Computed values

4H-SiC, B$_{C}$-O$_{i}$ associate, 4H polytype, charge 0, spin 1/2, on the hexagonal site of C, about Cs symmetry, nucleus: C with 4 Si at 1.86 to 1.90 Å, 3.0 Å from the atom with the most spin, mean of 2 alike
functional: DD-PBE0 on HSE06 geometries
remark: this charge is never the stable one
isotropic ¹³C hyperfine coupling a: 17.3 MHz
axial ¹³C hyperfine coupling b (A∥ = a + 2b): 3.42 MHz
net spin on the atom (in its Voronoi cell): 0.033 electrons

C (Fd-3m), N on C's site next to a vacancy of C, charge -2, spin 1/2, about Cs symmetry, nucleus: C with 4 C at 1.53 to 1.55 Å, 2.45 Å from the atom with the most spin, mean of 2 alike, the lower in isotropic coupling's size of 2 such
functional: HSE06
isotropic ¹³C hyperfine coupling a: 21.0 MHz
axial ¹³C hyperfine coupling b (A∥ = a + 2b): 2.56 MHz
net spin on the atom (in its Voronoi cell): 0.020 electrons
net s spin on the atom (in its PAW sphere): 0.003 electrons
net p spin on the atom (in its PAW sphere): 0.013 electrons